DFT results

- monolayer MoS₂ with an adsorbed W_5 cluster, lowest-energy structure found, unreacted with the surface: PBEsol (remark: the same calculation in r2SCAN+rVV10 missed its lab check; rests on an intact structure that is metastable against reacting with the surface) Eb/n relative to isolated adatoms (positive = attractive) 3.26 eV, single-atom removal energy, referenced to an isolated adatom on the surface 4.15 eV, energy per atom above the bulk-metal reference 3.33 eV, E_bind per atom, free-atom reference (positive = stable) 5.81 eV
- a 2-atom Cu cluster on bare C54-TiSi2(001), lowest form found, including any reaction with the surface: RPBE (remark: the same calculation in r2SCAN+rVV10 missed its lab check; may include a change of the surface itself; it reacts with the surface, and a lower structure may well be missing; the thin slab distorts; the surface is metastable, as it has a lower form) Eb/n relative to isolated adatoms (positive = attractive) -0.25 eV
- 3-atom ruthenium nucleus on the clean TiN(100) surface, lowest-energy structure found, unreacted with the surface: r²SCAN+rVV10 (remark: this method missed its lab check) Eb/n relative to isolated adatoms (positive = attractive) 0.75 eV, single-atom removal energy, referenced to an isolated adatom on the surface 1.21 eV, energy per atom above the bulk-metal reference 2.27 eV, E_bind per atom, free-atom reference (positive = stable) 4.40 eV
- 6-atom Mo nanocluster on a single-layer 1T-SnS₂ nanosheet, lowest-energy structure found, unreacted with the surface: HSE06+D3(BJ)//r²SCAN+rVV10 (remark: the same calculation in r2SCAN+rVV10 missed its lab check; rests on an intact structure that is metastable against reacting with the surface) Eb/n relative to isolated adatoms (positive = attractive) 0.10 eV, E_bind per atom, free-atom reference (positive = stable) 3.93 eV, ΔE of fission into supported clusters of size 4 and 2 1.49 eV
- cluster of 4 Mo atoms on a 1L h-BN sheet, lowest-energy structure found, unreacted with the surface: rev-vdW-DF2 (remark: the same calculation in r2SCAN+rVV10 missed its lab check) Eb/n relative to isolated adatoms (positive = attractive) 3.01 eV, single-atom removal energy, referenced to an isolated adatom on the surface 4.35 eV, energy per atom above the bulk-metal reference 3.50 eV, E_bind per atom, free-atom reference (positive = stable) 3.26 eV, ΔE of fission into supported clusters of size 2 and 2 3.24 eV
- monolayer WS₂ with an adsorbed Co_4 cluster, lowest-energy structure found, unreacted with the surface: rev-vdW-DF2 (remark: the same calculation in r2SCAN+rVV10 missed its lab check) Eb/n relative to isolated adatoms (positive = attractive) 0.63 eV, energy per atom above the bulk-metal reference 2.03 eV, E_bind per atom, free-atom reference (positive = stable) 3.14 eV
- a 3-atom Ta cluster on bare α-Al2O3(0001), lowest form found, unreacted with the surface: rev-vdW-DF2 (remark: the same calculation in r2SCAN+rVV10 missed its lab check) Eb/n relative to isolated adatoms (positive = attractive) 1.71 eV, single-atom removal energy, referenced to an isolated adatom on the surface 3.14 eV, energy per atom above the bulk-metal reference 2.80 eV, E_bind per atom, free-atom reference (positive = stable) 5.45 eV
- 6-atom Pd cluster on CH₃-terminated Si(111), with one CH₃ per top-layer Si atom, lowest-energy structure found, unreacted with the surface: r²SCAN+rVV10 (remark: this method missed its lab check; may include a change of the surface itself; an atom lies within the surface; includes the cost of raising sunken adatoms to the surface; rests on an intact structure that is metastable against reacting with the surface) Eb/n relative to isolated adatoms (positive = attractive) -1.03 eV, single-atom removal energy, referenced to an isolated adatom on the surface -0.65 eV
- 4-atom Rh nanocluster on Ru(0001) with O occupying 25% of the hcp hollows in a (2×2) superstructure, lowest-energy structure found, unreacted with the surface: PBEsol (remark: the same calculation in r2SCAN+rVV10 missed its lab check; a larger cell may hold a lower, longer shape; rests on an intact structure that is metastable against reacting with the surface) Eb/n relative to isolated adatoms (positive = attractive) 0.58 eV, single-atom removal energy, referenced to an isolated adatom on the surface 0.72 eV, energy per atom above the bulk-metal reference 1.23 eV, E_bind per atom, free-atom reference (positive = stable) 5.45 eV, ΔE of fission into supported clusters of size 2 and 2 0.96 eV
- supported Sn cluster of 2 atoms on α-SiO₂(101) (cristobalite) with 4.9 single SiOH/nm², lowest-energy structure found, unreacted with the surface: HSE06+D3(BJ)//r²SCAN+rVV10 (remark: the same calculation in r2SCAN+rVV10 missed its lab check) Eb/n relative to isolated adatoms (positive = attractive) 0.85 eV, single-atom removal energy, referenced to an isolated adatom on the surface 1.70 eV, E_bind per atom, free-atom reference (positive = stable) 1.64 eV
- 5-atom copper nucleus on the clean InP(110) surface, lowest-energy structure found, unreacted with the surface: rev-vdW-DF2 (remark: the same calculation in r2SCAN+rVV10 missed its lab check; an atom lies within the surface; may include a change of the surface itself; includes the cost of raising sunken adatoms to the surface; rests on an intact structure that is metastable against reacting with the surface) Eb/n relative to isolated adatoms (positive = attractive) 0.54 eV, single-atom removal energy, referenced to an isolated adatom on the surface 0.34 eV
- a 6-atom Co cluster on Ti(0001), lowest form found, unreacted with the surface: RPBE (remark: the same calculation in r2SCAN+rVV10 missed its lab check; a larger cell may hold a lower, longer shape; the slab's magnetism may be an artefact; its magnetic state differs between methods) Eb/n relative to isolated adatoms (positive = attractive) 0.08 eV, single-atom removal energy, referenced to an isolated adatom on the surface 0.08 eV, energy per atom above the bulk-metal reference -0.05 eV, E_bind per atom, free-atom reference (positive = stable) 4.40 eV, ΔE of fission into supported clusters of size 4 and 2 0.15 eV, ΔE of fission into supported clusters of size 3 and 3 0.18 eV
- a 4-atom W cluster on monolayer MoSe2, lowest form found, unreacted with the surface: r²SCAN+rVV10 (remark: this method missed its lab check; rests on an intact structure that is metastable against reacting with the surface) Eb/n relative to isolated adatoms (positive = attractive) 2.77 eV, single-atom removal energy, referenced to an isolated adatom on the surface 4.75 eV, energy per atom above the bulk-metal reference 4.00 eV, E_bind per atom, free-atom reference (positive = stable) 4.35 eV, ΔE of fission into supported clusters of size 2 and 2 6.01 eV
- indium cluster containing 5 atoms, supported on aluminum(111), lowest-energy structure found, unreacted with the surface: RPBE (remark: the same calculation in r2SCAN+rVV10 missed its lab check) Eb/n relative to isolated adatoms (positive = attractive) 0.12 eV, E_bind per atom, free-atom reference (positive = stable) 2.04 eV, ΔE of fission into supported clusters of size 3 and 2 0.23 eV
- tantalum cluster containing 6 atoms, supported on molybdenum(110), lowest-energy structure found, unreacted with the surface: r²SCAN+rVV10 (remark: this method missed its lab check) Eb/n relative to isolated adatoms (positive = attractive) 0.73 eV, single-atom removal energy, referenced to an isolated adatom on the surface 1.17 eV, energy per atom above the bulk-metal reference 0.50 eV, E_bind per atom, free-atom reference (positive = stable) 7.81 eV, ΔE of fission into supported clusters of size 4 and 2 1.20 eV, ΔE of fission into supported clusters of size 3 and 3 1.36 eV
- Sb_6/c-TaN(100) (clean surface, distorted cubic substrate), lowest-energy structure found, unreacted with the surface: RPBE (remark: the same calculation in r2SCAN+rVV10 missed its lab check; a cluster reacted with the surface in this method; a soft, vacancy-free slab, unlike the real crystal) Eb/n relative to isolated adatoms (positive = attractive) 0.61 eV, E_bind per atom, free-atom reference (positive = stable) 2.81 eV, ΔE of fission into supported clusters of size 4 and 2 0.19 eV, ΔE of fission into supported clusters of size 3 and 3 0.48 eV